DFT results

At the ωB97X-D3(BJ) level, gaseous MgCp2(OH2)⁺ (doublet, cation of: aquabis(cyclopentadienyl)magnesium) shows a highest Hirshfeld spin population on one cyclopentadienyl ligand of 0.82 and a Hirshfeld spin population on the aqua ligand of 0.01.